{"compound": "pristine (100) surface of TiN", "system": "tricarbonyl(trimethylenemethane)ruthenium adsorbed on a full inhibitor layer of methanesulfonic acid (bound by MeSO3H → CH3SO3* + ½ H2; 5.6 per nm²), less one molecule per cell,, 1.78 nm² cell", "method": "transition-state theory on rev-vdW-DF2//r2SCAN+rVV10", "remark": "not checked against measurements; its electronic state is in doubt; with estimated vibrations", "Arrhenius activation energy of molecular desorption (250 °C) [eV]": 0.55, "log10 of the rate constant of molecular desorption in s⁻¹ (150 °C)": 11.0, "log10 of the rate constant of molecular desorption in s⁻¹ (250 °C)": 12.2, "log10 of the rate constant of molecular desorption in s⁻¹ (350 °C)": 13.1}
{"compound": "(001)-oriented monoclinic HfO2 with an aminated surface of 3.8 NH2 bridges and 3.8 OH bridges per nm²", "system": "HfCl4 adsorbed on a full inhibitor layer of butanethiol (bound by BuSH + NH2* → C4H9S* + NH3; 3.8 per nm²), less one molecule per cell,, 1.06 nm² cell", "method": "transition-state theory on rev-vdW-DF2//r2SCAN+rVV10", "remark": "not checked against measurements; the slab has a lower form; with estimated vibrations", "Arrhenius activation energy of molecular desorption (250 °C) [eV]": 1.75, "log10 of the rate constant of molecular desorption in s⁻¹ (150 °C)": -3.0, "log10 of the rate constant of molecular desorption in s⁻¹ (250 °C)": 1.0, "log10 of the rate constant of molecular desorption in s⁻¹ (350 °C)": 3.7}
{"compound": "clean (0001) facet of Ru", "system": "bis(ethylcyclopentadienyl)ruthenium adsorbed on a full inhibitor layer of FC6H4NH2 (bound by FC6H4NH2 → C6H5NF* + ½ H2; 2.5 per nm²), less one molecule per cell,, 1.57 nm² cell", "method": "transition-state theory on optB88-vdW//r2SCAN+rVV10", "remark": "not checked against measurements; with estimated vibrations", "Arrhenius activation energy of molecular desorption (250 °C) [eV]": 1.06, "log10 of the rate constant of molecular desorption in s⁻¹ (150 °C)": 5.6, "log10 of the rate constant of molecular desorption in s⁻¹ (250 °C)": 8.0, "log10 of the rate constant of molecular desorption in s⁻¹ (350 °C)": 9.6}